Calculated properties

- MnTi3C2As2 (space group P3m1), B at the C position (B_C) (next to 3 Mn and 3 Ti), 1 in every 8 substituted: DFT (PBEsol) density of electronic states g(E) within roughly 0.4 eV on either side of the Fermi level 0.469 states/eV per atom, spin polarization ratio near the Fermi energy 4.34 %, cell spin magnetic moment 4.871 Bohr magnetons, highest spin magnetic moment among all atomic sites 1.702 Bohr magnetons
- Pt9Sn2Sb (space group P4/mmm), Ir substituting for Pt (site 2 of 4), 1 in 18: r2SCAN meta-GGA density of electronic states g(E) within roughly 0.4 eV on either side of the Fermi level 0.412 states/eV per atom
- Ba2Pt3AgSn4 (space group P-4m2), neutral Sn vacancy defect (v_Sn) (site 3 of 3), supercell size: 30 atoms: r2SCAN meta-GGA density of electronic states g(E) within roughly 0.4 eV on either side of the Fermi level 0.477 states/eV per atom
- TiTaNb (space group P3m1), W at the Ti position (W_Ti), 1 in every 9 substituted: HSE06 hybrid DFT density of electronic states g(E) within roughly 0.4 eV on either side of the Fermi level 1.059 states/eV per atom
- Ni4AlGe (space group Pmc21): r2SCAN+SOC density of electronic states g(E) within roughly 0.4 eV on either side of the Fermi level 0.511 states/eV per atom
- Y4PtAl3 (space group Pmm2), Cu at the Pt position (Cu_Pt), 1 in every 4 substituted: optB88-vdW density of electronic states g(E) within roughly 0.4 eV on either side of the Fermi level 0.889 states/eV per atom
- PdNi3Se6 (space group R3), neutral Se vacancy (site 2 of 2), 30-atom cell: DFT (PBEsol) density of electronic states g(E) within roughly 0.4 eV on either side of the Fermi level 0.605 states/eV per atom
- RhAg3Zn4 (space group P4/mmm): r2SCAN meta-GGA density of electronic states g(E) within roughly 0.4 eV on either side of the Fermi level 0.244 states/eV per atom
- HfRh2Zn (space group Fm-3m): r2SCAN+SOC density of electronic states g(E) within roughly 0.4 eV on either side of the Fermi level 0.243 states/eV per atom
- MgLa2Pd3As4 (space group P-4m2), Li at the Mg position (Li_Mg), 1 in every 4 substituted: DFT (PBEsol) density of electronic states g(E) within roughly 0.4 eV on either side of the Fermi level 0.346 states/eV per atom
- Ni2Si3 (space group P63/mmc), Pt at the Ni position (Pt_Ni), 1 in every 12 substituted: DFT (PBEsol) density of electronic states g(E) within roughly 0.4 eV on either side of the Fermi level 0.276 states/eV per atom
- Ta8VN9 (space group R3m), close pair: HSE06 hybrid DFT density of electronic states g(E) within roughly 0.4 eV on either side of the Fermi level 0.031 states/eV per atom
- Zr2Si (space group I4/mcm), vanadium at the Zr position, 1 in every 16 substituted: HSE06 hybrid DFT density of electronic states g(E) within roughly 0.4 eV on either side of the Fermi level 0.382 states/eV per atom
- Ti3AlN (space group Cmcm): DFT (PBEsol) density of electronic states g(E) within roughly 0.4 eV on either side of the Fermi level 0.647 states/eV per atom, modulus of rigidity (Hill average) 106.1 GPa, Young's modulus (Voigt–Reuss–Hill average) 259.0 GPa, ν_VRH 0.221, vL (polycrystal) 8.099 km/s, polycrystalline shear wave velocity 4.848 km/s
- Ba2La2Co4O11 (space group Pmmm), neutral Ba vacancy, 38-atom cell: r2SCAN meta-GGA density of electronic states g(E) within roughly 0.4 eV on either side of the Fermi level 0.376 states/eV per atom, spin polarization ratio near the Fermi energy -45.54 %, cell spin magnetic moment 25.31 Bohr magnetons, highest spin magnetic moment among all atomic sites 2.478 Bohr magnetons
- TaMoS2Se2, 2D sheet: TASK density of electronic states g(E) within roughly 0.4 eV on either side of the Fermi level 0.418 states/eV per atom
- RhIrAl4 (space group P4/mmm), Ru at the Rh position (Ru_Rh), 1 in every 4 substituted: vdW-DF2 density of electronic states g(E) within roughly 0.4 eV on either side of the Fermi level 0.321 states/eV per atom
- Ta3W3Mo (space group Cm): r2SCAN+SOC density of electronic states g(E) within roughly 0.4 eV on either side of the Fermi level 0.631 states/eV per atom
- Fe3Co4NiB4 (space group Amm2), Cu at the Co position (Cu_Co) (next to 4 B, 2 Co and 9 Fe), 1 in every 12 substituted: HSE06 hybrid DFT density of electronic states g(E) within roughly 0.4 eV on either side of the Fermi level 0.245 states/eV per atom, spin polarization ratio near the Fermi energy -6.87 %, cell spin magnetic moment 45.02 Bohr magnetons, highest spin magnetic moment among all atomic sites 3.053 Bohr magnetons
- HfZr3N4 (space group P4/mmm): HISS density of electronic states g(E) within roughly 0.4 eV on either side of the Fermi level 0.274 states/eV per atom
- Ta2Nb2Ru (space group I4/mmm): HSE06 hybrid DFT density of electronic states g(E) within roughly 0.4 eV on either side of the Fermi level 0.485 states/eV per atom
- Sr4Au2N (space group I4/mmm): rev-vdW-DF2 density of electronic states g(E) within roughly 0.4 eV on either side of the Fermi level 0.493 states/eV per atom
- CuSbF6 (space group P-31c): mBEEF density of electronic states g(E) within roughly 0.4 eV on either side of the Fermi level 0.524 states/eV per atom
- SrCa2Cu2 (space group P4/mbm): r2SCAN+SOC density of electronic states g(E) within roughly 0.4 eV on either side of the Fermi level 0.678 states/eV per atom
- Ta3W4Mo (space group P4/mmm), Zr at the Ta position (Zr_Ta) (site 2 of 2), 1 in every 12 substituted: DFT (PBEsol) density of electronic states g(E) within roughly 0.4 eV on either side of the Fermi level 0.571 states/eV per atom
- Ru3CoRh2Al6 (space group Cmmm): optB88-vdW density of electronic states g(E) within roughly 0.4 eV on either side of the Fermi level 0.469 states/eV per atom
- Y8P3Se4S (space group R-3m): HSE06 hybrid DFT density of electronic states g(E) within roughly 0.4 eV on either side of the Fermi level 0.288 states/eV per atom
- Ir2Si (space group Fm-3m): DFT-LDA density of electronic states g(E) within roughly 0.4 eV on either side of the Fermi level 0.784 states/eV per atom
- ScZn2Ga (space group P4/mmm), Ge substituting for Ga, 12.5% Ge: DFT (PBEsol) density of electronic states g(E) within roughly 0.4 eV on either side of the Fermi level 0.507 states/eV per atom
- MnFe2Si (space group Fm-3m), Be at the Fe position (Be_Fe), 25% Be substitution: DFT (PBEsol) density of electronic states g(E) within roughly 0.4 eV on either side of the Fermi level 0.774 states/eV per atom, cell spin magnetic moment 6.021 Bohr magnetons, highest spin magnetic moment among all atomic sites 2.331 Bohr magnetons
- NbAu2 (space group P6/mmm): OFR2 density of electronic states g(E) within roughly 0.4 eV on either side of the Fermi level 0.379 states/eV per atom
- B7N5P2 (space group R3m), Si at the P position (Si_P) (site 2 of 2), 12.5% Si substitution: r2SCAN meta-GGA (remark: doubtful: the k-mesh, or the interpolation on it, may be too coarse) density of electronic states g(E) within roughly 0.4 eV on either side of the Fermi level 0.069 states/eV per atom